Calculated properties

## low quartz (SiO2), N replacing O, charge +1, spin 1, about C1 symmetry, nucleus: O with 2 Si at 1.58 to 1.63 Å, 2.67 Å from the atom with the most spin
hybrid DFT (HSE06) results
remark: HSE06, which gave the structure, may spread the hole too far
isotropic part of the ¹⁷O hyperfine tensor: -0.67 MHz
¹⁷O axial hyperfine parameter b with A∥ = a + 2b: -3.49 MHz
electric quadrupole interaction constant eQV_zz/h of O-17: -5.32 MHz
electric field gradient asymmetry parameter: 0.37
net unpaired spin inside the atomic Voronoi polyhedron: 0.041 electrons
site-projected net spin of s character (PAW sphere): 0.001 electrons

## baddeleyite-type HfO2, N replacing O, charge +2, spin 1/2, on the O site with 3 Hf at a mean 2.08 Å, about C1 symmetry, nucleus: O with 3 Hf at 2.05 to 2.11 Å, 2.71 Å from the atom with the most spin
hybrid DFT (HSE06) results
isotropic part of the ¹⁷O hyperfine tensor: -8.76 MHz
¹⁷O axial hyperfine parameter b with A∥ = a + 2b: -4.80 MHz
electric quadrupole interaction constant eQV_zz/h of O-17: -0.92 MHz
electric field gradient asymmetry parameter: 0.43
net unpaired spin inside the atomic Voronoi polyhedron: 0.027 electrons
site-projected net spin of s character (PAW sphere): 0.001 electrons